Relaxed structures from a DFT study of interstitial O near the interface of amorphous HfO2 on amorphous SiO2

They can include metastable forms and reference structures, such as a clean host or a free molecule. Learned potentials proposed many of the starting structures, and made any amorphous part.

A periodic cell (Hf40O151Si35, charge +2, net moment 2 μB), relaxed in r2SCAN:
226
Lattice="11 0 0 0 11 0 0 0 24.3671" pbc="T T T"
Si 7.929 2.398 0.192
O 7.049 3.814 0.208
Hf 3.31 10.75 0.184
O 1.205 3.249 0.525
O 0.741 8.74 0.496
O 6.938 1.304 0.927
Hf 4.323 7.583 0.905
O 9.273 2.825 1.044
Hf 10.636 4.622 1.006
O 8.819 5.819 1.124
O 6.243 8.03 1.238
O 1.659 0.205 1.293
Hf 10.8 10.404 1.347
O 8.97 8.698 1.398
Hf 7.206 10.075 1.476
O 3.946 0.889 1.848
O 8.964 0.155 1.929
O 3.43 9.235 1.859
Hf 2.188 2.081 2.031
O 0.609 5.847 2.266
O 4.087 3.349 2.537
O 3.394 6.679 2.498
Hf 7.805 4.934 2.608
Hf 5.586 1.946 2.677
O 0.143 1.354 2.823
O 7.328 2.996 2.937
O 5.759 10.807 2.901
O 0.156 9.081 2.971
Hf 9.223 1.875 3.058
O 9.672 4.176 3.104
Hf 1.583 7.588 3.236
O 1.447 3.426 3.437
Hf 9.291 8.273 3.397
O 7.546 9.248 3.36
O 5.956 5.38 3.471
Hf 3.644 10.419 3.461
Hf 3.94 5.065 3.686
O 2.553 1.02 3.906
O 8.183 6.536 3.898
Hf 0.239 4.946 4.236
O 8.159 0.63 4.344
O 10.834 7.06 4.423
O 2.687 8.735 4.462
O 2.089 5.9 4.626
O 5.419 1.69 4.667
Hf 6.567 10.308 4.815
Hf 1.125 1.908 4.971
O 10.027 2.246 5.075
Hf 6.569 6.506 5.248
O 4.557 10.25 5.218
O 3.727 3.853 5.347
O 6.08 8.353 5.345
O 7.716 3.866 5.404
O 4.539 6.342 5.42
O 9.247 8.953 5.358
O 0.288 0.111 5.679
O 9.909 5.253 5.847
O 0.943 3.803 5.904
O 6.672 4.249 5.954
Hf 9.197 0.329 6.059
Hf 4.064 8.399 6.14
Hf 4.403 2.162 6.343
Hf 9.861 7.274 6.289
Hf 2.607 5.12 6.603
O 2.388 1.665 6.652
O 7.285 10.728 6.673
Hf 9.8 3.449 6.804
O 7.915 6.704 6.849
O 0.489 8.023 7.145
O 8.525 1.886 7.152
O 3.062 6.968 7.348
O 2.795 9.717 7.346
Hf 0.838 10.065 7.273
O 4.897 0.567 7.553
O 5.881 2.854 7.631
O 9.8 10.334 7.762
O 5.07 8.675 7.889
O 3.388 3.694 7.978
O 1.123 5.478 8.008
Hf 6.815 1 8.247
O 0.051 2.991 8.265
O 5.714 5.744 8.266
O 8.953 4.359 8.39
Hf 1.918 2.231 8.64
O 0.925 0.455 8.713
Hf 7.741 6.006 8.816
Hf 1.691 7.392 8.837
Hf 4.083 10.315 8.974
O 9.743 6.584 9.216
Hf 5.092 4.023 9.298
Hf 10.808 4.733 9.444
Hf 4.926 7.344 9.396
O 6.148 10.425 9.546
O 8.45 1.147 9.646
O 3.388 1.257 9.553
O 3.194 8.487 9.645
O 0.454 8.941 9.555
Hf 10.112 10.844 9.739
O 6.988 7.588 9.777
O 3.671 5.833 9.951
O 5.975 2.19 10.088
O 6.957 4.58 10.138
O 1.417 3.56 10.369
O 0.997 6.253 10.513
Hf 7.96 2.876 10.671
O 9.083 9.329 10.672
Hf 10.38 7.727 10.902
O 9.817 3.709 10.961
Hf 7.078 9.338 11.007
O 10.845 0.95 11.141
O 4.033 3.664 11.073
O 5.153 8.32 11.3
O 3.965 10.574 11.272
Hf 4.212 1.666 11.467
Hf 2.603 5.062 11.534
O 8.99 6.649 11.893
Hf 0.277 2.631 11.983
O 7.299 10.914 12.136
Si 4.219 9.295 12.235
O 2.379 1.901 12.363
O 7.823 2.44 12.529
O 0.357 7.926 12.568
O 5.414 1.553 12.988
O 1.069 4.361 13.023
O 3.524 5.918 13.042
O 7.281 8.208 12.993
O 2.944 8.681 13.002
Si 6.979 1.164 13.106
Si 8.41 7.04 13.33
O 5.246 9.722 13.443
O 0.348 1.888 13.827
Si 1.886 1.433 13.882
O 2.061 10.866 13.984
O 7.729 5.823 14.133
Si 0.069 7.641 14.128
Si 6.201 8.657 14.194
O 9.697 4.16 14.266
O 9.463 7.791 14.311
Si 4.358 6.033 14.42
Si 2.332 9.348 14.37
Si 0.278 4.604 14.48
O 5.404 7.294 14.458
O 7.452 0.864 14.607
O 5.092 4.597 14.625
O 0.469 6.187 14.666
O 2.828 2.204 14.915
O 0.971 8.702 14.929
Si 8.426 4.74 15.132
O 7.095 9.357 15.345
O 3.426 9.279 15.546
O 7.254 3.785 15.745
O 3.491 6.28 15.781
Si 7.725 10.824 15.791
O 0.739 3.924 15.864
Si 5.638 3.895 15.991
O 9.284 10.923 16.243
O 4.985 2.438 16.299
Si 3.428 2.008 16.407
O 9.147 5.459 16.381
O 3.1 0.512 16.884
O 0.347 1.47 16.881
Si 3.401 9.945 17.018
O 6.944 0.271 17.121
Si 0.938 2.978 17.162
O 5.108 4.819 17.237
Si 4.213 6.187 17.241
O 2.543 2.939 17.4
Si 10.041 0.692 17.467
O 5.302 7.355 17.511
O 4.835 9.858 17.655
Si 8.961 5.753 17.948
O 2.421 9.088 17.963
O 9.182 1.85 18.249
O 7.638 6.578 18.189
Si 6.202 10.382 18.223
O 3.083 6.463 18.373
O 10.228 6.615 18.439
O 0.206 3.494 18.522
Si 6.458 7.523 18.629
O 7.017 9.044 18.634
O 10.37 10.604 18.624
O 8.763 4.39 18.782
Si 2.619 7.889 19.038
Si 9.718 3.14 19.086
O 5.94 0.295 19.51
O 1.213 7.694 19.744
Si 10.68 7.279 19.827
O 5.947 7.088 20.112
Si 9.853 10.217 20.11
O 3.677 8.366 20.189
O 9.825 8.606 20.22
O 8.39 10.817 20.456
Si 6.984 0.575 20.686
O 9.652 2.905 20.71
O 7.165 2.168 20.784
O 10.516 6.167 21.01
Si 4.748 7.554 21.093
O 10.877 10.873 21.191
Si 8.318 2.905 21.631
O 3.973 6.285 21.735
O 6.287 0.055 22.047
O 7.811 4.375 22.08
O 5.411 8.536 22.236
O 0.994 1.883 22.543
Si 0.427 0.348 22.613
Si 10.735 6.573 22.556
O 1.084 7.52 22.558
O 5.21 4.21 22.742
O 2.608 4.108 22.75
Si 3.88 5.141 22.885
O 1.736 10.303 22.944
Si 6.115 9.784 22.985
O 8.429 2.079 23.05
O 9.484 7.441 23.051
Si 6.677 4.69 23.199
Si 1.981 2.796 23.458
Si 1.589 8.689 23.513
O 10.895 5.323 23.582
O 6.707 6.234 23.577
O 7.509 9.406 23.742
O 3.183 8.615 23.848
O 10.462 0.103 23.862
O 3.083 1.776 24.078
O 3.892 5.899 24.311
Hf 8.071 7.463 24.346
O 5.276 10.263 24.314

A periodic cell (Hf40O151Si35, charge -1, net moment 1 μB), relaxed in r2SCAN:
226
Lattice="11 0 0 0 11 0 0 0 24.3671" pbc="T T T"
Hf 8.029 7.647 0.022
Si 8.034 2.474 0.226
O 7.298 3.95 0.188
Hf 3.394 10.596 0.335
O 1.325 3.211 0.445
O 6.931 1.435 0.85
O 6.268 8.332 0.989
O 1.095 8.562 0.975
O 9.401 2.758 1.088
Hf 4.533 7.315 1.086
Hf 10.816 4.379 1.233
O 9.042 9.018 1.252
O 1.709 0.235 1.424
Hf 7.185 10.257 1.379
Hf 10.743 10.547 1.607
O 8.522 6.532 1.726
O 4.051 0.891 1.89
O 3.804 9.284 1.915
O 8.865 0.33 1.957
Hf 2.386 2.146 1.982
O 5.643 5.857 2.201
O 0.575 5.903 2.254
O 4.059 3.379 2.526
O 3.257 6.742 2.557
Hf 5.621 1.998 2.738
O 7.308 3.102 2.894
Hf 7.462 5.179 2.908
O 10.966 1.176 3.037
O 5.887 10.905 2.966
O 1.145 3.431 3.145
O 9.575 4.303 3.065
Hf 1.428 7.66 3.101
Hf 9.096 8.085 3.125
O 7.421 9.104 3.148
O 10.921 9.141 3.067
Hf 9.1 1.99 3.15
Hf 3.691 10.484 3.499
Hf 4.177 5.191 3.628
O 2.547 1.142 3.88
Hf 0.14 5.015 4.262
O 10.645 7.078 4.294
O 8.067 0.65 4.356
O 6.069 4.832 4.423
O 8.004 6.547 4.356
O 2.611 8.854 4.379
O 1.92 6.005 4.631
O 5.289 1.791 4.653
Hf 6.688 10.017 4.793
Hf 1.006 1.936 4.857
O 9.882 2.371 5.129
O 8.969 9.1 5.203
O 4.67 10.194 5.184
O 3.628 3.897 5.255
O 4.342 6.37 5.426
O 6.029 8.161 5.421
O 0.19 0.18 5.651
O 0.961 3.827 5.751
Hf 6.449 6.228 5.836
Hf 9.103 0.34 6.034
O 9.925 5.353 6
Hf 4.012 8.392 6.044
Hf 9.691 7.455 6.114
Hf 4.334 2.27 6.297
Hf 2.548 5.182 6.44
O 2.313 1.645 6.58
O 7.691 4.633 6.703
O 7.224 10.687 6.673
Hf 9.512 3.525 6.835
O 0.378 8.069 7.039
O 7.997 7.066 7.107
O 8.387 1.876 7.154
Hf 0.777 10.103 7.189
O 3.033 7.004 7.344
O 2.723 9.716 7.325
O 4.809 0.61 7.528
O 5.865 2.921 7.532
O 9.747 10.283 7.712
O 5.009 8.695 7.837
O 3.347 3.678 7.904
O 1.139 5.492 8.019
O 5.717 5.804 8.006
O 0.039 3.059 8.133
Hf 6.716 1 8.179
Hf 1.871 2.212 8.504
O 0.816 0.469 8.657
Hf 1.619 7.407 8.722
O 8.954 4.131 8.797
Hf 7.809 5.907 8.768
Hf 4.014 10.285 8.904
Hf 5.059 3.995 9.201
O 9.752 6.458 9.34
Hf 4.907 7.321 9.295
O 3.287 1.208 9.529
Hf 10.875 4.667 9.464
O 0.408 8.924 9.531
O 6.09 10.385 9.504
O 8.43 1.122 9.609
O 3.162 8.428 9.622
Hf 10.054 10.792 9.693
O 6.945 7.459 9.771
O 3.799 5.737 9.91
O 5.944 2.161 9.995
O 6.823 4.588 10.091
O 1.444 3.499 10.345
Hf 8.035 2.934 10.506
O 1.083 6.248 10.513
O 9.058 9.225 10.613
Hf 10.421 7.684 10.901
Hf 7.048 9.26 10.891
O 4.021 3.594 11.02
O 10.838 0.819 11.144
O 9.906 3.635 11.071
O 5.134 8.278 11.274
O 3.927 10.529 11.266
Hf 4.262 1.613 11.37
Hf 2.632 5.018 11.453
Hf 0.343 2.5 11.941
O 9.121 6.567 11.995
O 7.313 10.817 12.044
Si 4.23 9.263 12.217
O 2.449 1.817 12.371
O 7.857 2.382 12.363
O 0.406 7.999 12.568
O 5.471 1.49 12.911
O 7.319 8.132 12.928
Si 7.046 1.113 12.961
O 1.078 4.282 12.996
O 3.52 5.86 13.006
O 3.016 8.643 13.09
Si 8.486 7.043 13.369
O 5.282 9.69 13.415
O 0.406 1.805 13.822
Si 1.954 1.388 13.884
Si 0.128 7.649 14.11
Si 6.239 8.595 14.106
O 2.155 10.831 14.103
O 9.681 4.134 14.305
O 7.785 5.885 14.252
O 9.527 7.848 14.332
Si 0.277 4.563 14.416
Si 4.355 6.008 14.37
O 5.411 7.254 14.392
O 7.607 0.79 14.451
Si 2.434 9.309 14.464
O 5.096 4.582 14.63
O 0.46 6.152 14.592
O 2.858 2.199 14.931
O 1.071 8.626 14.983
Si 8.459 4.749 15.198
O 7.17 9.259 15.247
O 3.495 6.296 15.735
O 3.499 9.261 15.69
Si 7.682 10.77 15.676
O 7.256 3.811 15.796
O 0.745 3.891 15.814
Si 5.637 3.93 16.017
Si 3.411 2.02 16.435
O 4.956 2.5 16.382
O 9.138 10.869 16.406
O 9.205 5.411 16.471
O 6.596 0.2 16.776
O 3.116 0.516 16.919
O 0.256 1.447 16.888
Si 0.872 2.958 17.122
O 5.125 4.902 17.235
Si 4.226 6.266 17.191
Si 3.375 9.952 17.154
O 2.47 2.909 17.416
O 5.318 7.447 17.416
Si 9.991 0.653 17.55
Si 8.933 5.722 18.026
O 2.322 9.099 18.037
O 4.689 9.914 18.047
O 7.644 6.631 18.15
Si 6.177 10.455 18.127
O 9.127 1.809 18.327
O 3.108 6.523 18.335
O 0.113 3.52 18.448
O 7.051 9.132 18.485
O 10.201 6.487 18.64
Si 6.469 7.613 18.55
O 10.431 10.609 18.716
O 8.647 4.346 18.822
Si 9.671 3.136 19.103
Si 2.585 7.882 19.092
O 6.279 0.554 19.263
O 1.217 7.583 19.832
O 5.942 7.203 20.025
Si 10.682 7.191 20.004
O 3.627 8.34 20.249
Si 9.946 10.168 20.213
O 9.838 8.554 20.27
O 8.516 10.835 20.546
Si 7.116 0.634 20.617
O 9.749 2.943 20.723
O 7.287 2.211 20.841
Si 4.768 7.558 21.097
O 10.571 6.137 21.234
O 0.008 10.694 21.317
Si 8.432 2.961 21.684
O 4.089 6.211 21.694
O 6.201 0.004 21.765
O 7.915 4.446 22.047
O 5.422 8.547 22.207
O 1.162 1.671 22.577
O 2.747 3.969 22.663
Si 0.531 0.159 22.771
O 5.355 4.208 22.773
Si 10.713 6.498 22.817
Si 3.973 5.073 22.871
O 1.143 7.308 22.945
Si 6.117 9.858 22.876
O 8.567 2.14 23.084
Si 6.811 4.76 23.208
O 9.547 7.514 23.173
O 1.767 10.065 23.19
Si 2.124 2.675 23.43
O 6.79 6.31 23.547
O 7.549 9.568 23.576
O 10.645 5.227 23.829
Si 1.744 8.468 23.866
O 10.532 0.019 23.993
O 3.353 8.463 24.018
O 5.301 10.513 24.119
O 3.195 1.726 24.168
O 3.866 5.811 24.281

A periodic cell (Hf40O151Si35, net moment 2 μB), relaxed in r2SCAN:
226
Lattice="11 0 0 0 11 0 0 0 24.3671" pbc="T T T"
Hf 8.005 7.658 0.018
Si 8.058 2.455 0.254
O 7.339 3.951 0.26
Hf 3.376 10.598 0.314
O 1.32 3.23 0.434
O 6.936 1.423 0.859
Hf 4.523 7.33 1.048
O 6.261 8.352 1.023
O 1.062 8.575 0.975
O 9.433 2.699 1.119
Hf 10.79 4.386 1.193
O 9.03 8.999 1.27
Hf 7.198 10.259 1.391
O 1.694 0.238 1.467
Hf 10.738 10.495 1.635
O 8.5 6.529 1.716
O 4.055 0.888 1.875
Hf 2.401 2.156 1.948
O 3.806 9.284 1.888
O 8.866 0.312 1.992
O 5.618 5.847 2.169
O 0.602 5.845 2.262
O 4.055 3.385 2.505
O 3.25 6.758 2.535
Hf 5.617 1.996 2.735
O 7.316 3.067 2.925
Hf 7.443 5.144 2.857
O 9.544 4.343 2.997
O 5.883 10.915 2.978
O 1.101 3.342 3.121
Hf 1.406 7.602 3.131
Hf 9.074 8.032 3.135
O 10.902 9.067 3.095
O 10.928 1.019 3.189
Hf 9.127 1.98 3.19
O 7.447 9.126 3.203
Hf 3.656 10.463 3.469
Hf 4.156 5.206 3.563
O 2.563 1.139 3.872
Hf 0.129 4.891 4.25
O 7.965 6.489 4.33
O 10.603 6.979 4.285
O 8.126 0.661 4.441
O 6.013 4.813 4.389
O 2.616 8.83 4.374
O 1.896 5.993 4.633
O 5.303 1.817 4.665
Hf 6.621 10.043 4.789
Hf 1.003 1.808 4.87
O 10.038 2.683 5.034
O 3.555 3.868 5.203
O 4.624 10.228 5.185
O 9.038 9.018 5.273
O 4.317 6.345 5.434
O 5.993 8.164 5.397
O 1.28 3.778 5.695
O 0.165 0.162 5.806
Hf 6.448 6.212 5.794
Hf 9.091 0.019 6.085
O 10.082 5.251 6.058
Hf 9.799 7.338 6.145
Hf 4.008 8.42 6.055
Hf 4.344 2.233 6.318
Hf 2.639 5.264 6.462
O 2.348 1.584 6.604
O 7.581 4.587 6.699
O 7.169 10.572 6.705
Hf 9.337 3.462 6.834
O 8.032 6.978 7.046
O 8.444 1.709 7.092
O 0.447 8.034 7.057
O 3.112 7.052 7.4
O 2.73 9.751 7.362
Hf 0.776 10.07 7.365
O 4.842 0.634 7.539
O 5.924 2.921 7.518
O 5.029 8.74 7.843
O 9.72 10.175 7.837
O 3.403 3.68 7.862
O 0.045 3.116 7.975
O 1.225 5.494 8.003
O 5.71 5.822 8.012
Hf 6.754 0.972 8.187
Hf 1.862 2.229 8.483
O 0.742 0.539 8.741
O 8.921 4.115 8.789
Hf 7.796 5.92 8.765
Hf 1.675 7.389 8.777
Hf 4.04 10.298 8.935
Hf 5.058 4.02 9.208
O 9.77 6.456 9.27
Hf 4.918 7.342 9.282
Hf 10.873 4.655 9.387
O 3.28 1.22 9.507
O 0.461 8.923 9.516
O 6.123 10.407 9.52
O 8.437 1.18 9.619
O 6.965 7.49 9.739
O 3.189 8.46 9.65
Hf 10.004 10.849 9.785
O 3.777 5.765 9.899
O 5.941 2.186 9.979
O 6.81 4.627 10.109
O 1.426 3.484 10.288
Hf 8.015 2.982 10.535
O 1.071 6.224 10.497
O 9.072 9.221 10.632
Hf 10.423 7.673 10.876
Hf 7.059 9.261 10.924
O 4.012 3.612 11.003
O 9.917 3.649 11.028
O 10.8 0.796 11.266
O 5.151 8.286 11.265
O 3.948 10.543 11.253
Hf 4.253 1.63 11.366
Hf 2.621 5.026 11.463
Hf 0.34 2.522 11.944
O 9.108 6.567 11.946
O 7.364 10.851 12.023
Si 4.246 9.274 12.21
O 2.445 1.842 12.361
O 7.854 2.42 12.383
O 0.423 7.972 12.53
O 5.479 1.491 12.883
O 7.331 8.138 12.913
Si 7.059 1.127 12.96
O 1.087 4.303 12.976
O 3.525 5.878 12.991
O 3.032 8.67 13.087
Si 8.494 7.036 13.338
O 5.318 9.702 13.388
O 0.418 1.858 13.832
Si 1.96 1.418 13.887
Si 0.147 7.65 14.082
Si 6.256 8.602 14.103
O 2.159 10.858 14.085
O 7.788 5.881 14.215
O 9.693 4.151 14.281
O 9.542 7.837 14.288
O 7.608 0.796 14.446
Si 0.289 4.574 14.414
Si 4.358 6.021 14.362
O 5.417 7.267 14.376
Si 2.44 9.338 14.46
O 5.092 4.593 14.616
O 0.488 6.162 14.579
O 2.875 2.224 14.925
O 1.07 8.649 14.947
Si 8.462 4.755 15.177
O 7.194 9.262 15.234
O 3.498 6.317 15.722
O 3.497 9.288 15.691
Si 7.679 10.78 15.677
O 7.258 3.819 15.771
O 0.749 3.91 15.814
Si 5.64 3.946 16.008
Si 3.411 2.041 16.44
O 4.956 2.522 16.387
O 9.206 5.422 16.446
O 9.123 10.895 16.423
O 6.561 0.199 16.747
O 3.103 0.535 16.912
O 0.243 1.475 16.89
Si 0.866 2.982 17.13
O 5.14 4.932 17.217
Si 4.226 6.287 17.181
Si 3.37 9.973 17.162
O 2.465 2.929 17.417
O 5.303 7.481 17.415
Si 9.981 0.684 17.562
Si 8.93 5.75 17.998
O 2.326 9.104 18.04
O 7.646 6.671 18.101
O 4.673 9.954 18.073
Si 6.167 10.484 18.123
O 9.117 1.839 18.338
O 3.103 6.526 18.324
O 0.105 3.547 18.453
Si 6.47 7.638 18.536
O 7.041 9.162 18.484
O 10.201 6.515 18.608
O 10.433 10.642 18.725
O 8.638 4.384 18.81
Si 9.658 3.173 19.106
Si 2.588 7.882 19.092
O 6.304 0.606 19.234
O 1.216 7.591 19.831
O 5.964 7.209 20.014
Si 10.676 7.209 19.978
Si 9.937 10.184 20.211
O 3.633 8.314 20.258
O 9.832 8.57 20.252
O 8.512 10.857 20.547
Si 7.109 0.648 20.609
O 9.718 2.985 20.73
O 7.261 2.22 20.889
Si 4.787 7.536 21.091
O 10.548 6.15 21.206
O 10.981 10.693 21.34
Si 8.414 2.981 21.705
O 4.14 6.171 21.686
O 6.182 10.968 21.72
O 7.887 4.457 22.102
O 5.435 8.511 22.225
O 1.126 1.68 22.584
O 2.744 3.96 22.646
Si 0.499 0.167 22.789
Si 10.675 6.513 22.785
O 5.345 4.171 22.872
Si 3.97 5.058 22.878
O 1.097 7.331 22.938
Si 6.102 9.854 22.86
O 8.58 2.159 23.105
O 9.494 7.512 23.143
O 1.746 10.081 23.202
Si 6.798 4.748 23.28
Si 2.101 2.682 23.415
O 6.739 6.295 23.63
O 7.528 9.588 23.596
O 10.611 5.241 23.803
Si 1.709 8.478 23.863
O 10.522 0.018 24.03
O 3.321 8.465 24.006
O 5.262 10.519 24.08
O 3.162 1.727 24.171
O 3.816 5.822 24.272

A periodic cell (Hf40O151Si35, charge +2), relaxed in r2SCAN:
226
Lattice="11 0 0 0 11 0 0 0 24.3671" pbc="T T T"
Si 8.053 2.323 0.167
O 7.089 3.668 0.164
Hf 3.25 10.675 0.228
O 0.751 8.608 0.409
O 1.224 3.229 0.555
O 7.07 1.191 0.888
Hf 4.337 7.53 0.924
O 9.37 2.768 1.049
Hf 10.679 4.636 1.066
O 8.804 5.764 1.192
O 6.264 7.971 1.224
Hf 10.794 10.202 1.23
O 1.564 0.196 1.343
O 9.039 8.625 1.39
Hf 7.305 10.001 1.482
O 3.917 0.82 1.874
O 3.359 9.179 1.901
O 9.11 0.114 1.959
Hf 2.208 2.096 2.069
O 0.629 5.905 2.301
O 4.202 3.298 2.428
Hf 5.679 1.886 2.464
O 3.482 6.613 2.529
Hf 7.865 4.92 2.753
O 5.785 10.611 2.791
O 7.417 2.947 2.919
O 0.234 9.013 2.939
O 0.289 1.582 3.028
Hf 9.294 1.871 3.086
O 9.767 4.17 3.162
Hf 1.712 7.579 3.272
O 7.645 9.172 3.349
O 1.697 3.591 3.407
Hf 9.386 8.206 3.446
Hf 3.726 10.424 3.476
O 5.99 5.284 3.587
Hf 3.935 4.906 3.701
O 8.238 6.495 4.024
O 2.724 1.091 4.103
O 8.232 0.573 4.327
Hf 0.326 5.013 4.328
O 5.501 1.474 4.357
O 10.922 7.082 4.516
O 2.81 8.761 4.503
O 2.185 5.949 4.648
Hf 6.638 10.22 4.766
Hf 1.112 2.009 4.996
O 9.997 2.325 5.172
O 3.784 3.675 5.347
O 6.031 8.258 5.299
O 4.612 10.368 5.312
Hf 6.573 6.316 5.4
O 9.306 8.97 5.366
O 4.545 6.161 5.576
O 0.295 0.16 5.68
O 6.748 3.22 5.671
Hf 4.286 1.724 5.933
O 1.145 3.88 5.861
O 10.03 5.311 6
Hf 9.22 0.301 6.069
O 7.488 4.378 6.112
Hf 4.116 8.414 6.191
Hf 9.902 7.322 6.401
Hf 2.793 5.111 6.628
O 7.28 10.668 6.626
O 2.327 1.638 6.703
O 6.018 2.678 6.79
Hf 9.456 3.523 6.811
O 7.957 6.809 6.949
O 8.501 1.808 7.206
O 0.572 8.124 7.166
Hf 0.883 10.184 7.301
O 2.834 9.801 7.358
O 3.199 7.022 7.459
O 4.85 0.731 7.622
O 9.831 10.332 7.782
O 5.107 8.82 7.915
O 1.258 5.541 8.026
O 0.011 3.132 8.123
O 3.454 3.784 8.097
Hf 6.829 0.987 8.197
O 5.721 5.811 8.28
Hf 1.902 2.334 8.605
O 8.821 4.287 8.63
O 0.897 0.561 8.765
Hf 1.703 7.453 8.824
Hf 7.734 6.094 8.898
Hf 4.057 10.42 9.018
O 9.798 6.634 9.103
Hf 10.846 4.769 9.371
Hf 4.907 7.448 9.377
O 6.135 2.497 9.514
Hf 5.008 4.224 9.451
O 3.345 1.366 9.637
O 0.465 8.995 9.608
O 6.097 10.546 9.606
O 8.442 1.16 9.658
O 3.185 8.576 9.653
O 6.962 7.702 9.763
Hf 10.088 10.899 9.772
O 3.726 5.915 10.08
O 6.866 4.797 10.32
O 1.383 3.59 10.373
Hf 7.983 3.064 10.477
O 1.006 6.295 10.517
O 9.071 9.352 10.672
Hf 10.395 7.763 10.887
O 9.834 3.842 10.962
Hf 7.066 9.407 11.021
O 10.813 0.991 11.2
O 3.993 3.694 11.181
O 5.116 8.398 11.301
O 3.861 10.621 11.312
Hf 3.934 1.688 11.595
Hf 2.547 5.143 11.596
O 8.943 6.685 11.807
Hf 0.161 2.703 11.997
O 7.353 10.931 12.181
O 7.813 2.499 12.329
Si 4.171 9.339 12.257
O 2.215 1.904 12.508
O 0.328 7.91 12.588
O 5.424 1.614 12.83
O 7.231 8.219 12.948
Si 7.001 1.264 13.01
O 1.059 4.387 13.034
O 2.891 8.763 13.042
O 3.457 6.031 13.09
Si 8.354 7.037 13.253
O 5.22 9.782 13.437
O 0.169 2.038 13.9
O 1.54 10.801 13.866
Si 1.623 1.378 13.982
O 7.665 5.817 14.048
Si 0.008 7.598 14.139
O 9.639 4.178 14.234
Si 6.202 8.731 14.17
O 9.398 7.756 14.267
Si 2.149 9.409 14.356
Si 0.224 4.576 14.48
Si 4.324 6.133 14.451
O 5.385 7.388 14.506
O 7.424 1.025 14.554
O 5.024 4.672 14.615
O 0.401 6.152 14.685
O 2.708 1.879 15.034
O 0.923 8.598 14.998
Si 8.363 4.767 15.081
O 7.152 9.473 15.242
O 3.245 9.627 15.497
O 7.195 3.807 15.69
Si 7.768 10.943 15.693
O 3.481 6.366 15.829
O 0.691 3.916 15.869
Si 5.584 3.918 15.947
O 9.346 0.016 16.1
O 4.933 2.452 16.209
O 9.068 5.494 16.335
Si 3.412 1.978 16.494
O 0.416 1.458 16.892
Si 3.454 10.014 17.042
O 7.073 0.306 17.1
Si 0.945 2.993 17.168
O 5.077 4.804 17.225
O 3.204 0.586 17.267
Si 4.198 6.177 17.282
O 5.001 9.834 17.318
Si 10.07 0.685 17.402
O 2.552 3.032 17.371
O 5.284 7.33 17.596
Si 8.948 5.731 17.92
O 2.588 9.056 17.992
Si 6.263 10.363 18.108
O 9.212 1.833 18.192
O 7.639 6.551 18.233
O 3.076 6.407 18.429
O 10.237 6.563 18.411
O 0.215 3.489 18.529
O 10.346 10.55 18.532
O 7.039 9.025 18.593
O 8.756 4.348 18.721
Si 6.474 7.511 18.667
Si 9.718 3.114 19.051
Si 2.651 7.853 19.073
O 5.928 0.227 19.422
O 1.2 7.712 19.695
Si 10.68 7.243 19.798
Si 9.86 10.18 20.038
O 5.991 7.1 20.163
O 9.817 8.57 20.174
O 3.678 8.303 20.262
O 8.4 10.78 20.386
Si 6.965 0.479 20.624
O 9.638 2.85 20.663
O 7.146 2.068 20.792
O 10.512 6.134 20.988
Si 4.764 7.484 21.142
O 10.906 10.844 21.103
Si 8.32 2.814 21.602
O 4.001 6.182 21.729
O 7.794 4.277 22.043
O 6.282 10.908 21.968
O 5.404 8.418 22.329
Si 10.733 6.526 22.543
O 1.104 7.449 22.483
Si 0.426 0.276 22.556
O 0.982 1.818 22.569
O 2.609 4.04 22.774
O 5.206 4.117 22.78
Si 3.889 5.065 22.904
O 1.743 10.236 22.911
O 8.53 2.005 23.019
O 9.482 7.394 23.048
Si 6.094 9.718 23.004
Si 6.692 4.574 23.196
Si 1.62 8.606 23.442
Si 1.971 2.734 23.485
O 10.897 5.306 23.611
O 6.75 6.115 23.587
O 7.494 9.35 23.768
O 10.437 10.96 23.77
O 3.189 8.556 23.857
O 3.06 1.708 24.117
O 3.907 5.861 24.31
O 5.217 10.259 24.276
Hf 8.067 7.377 24.357
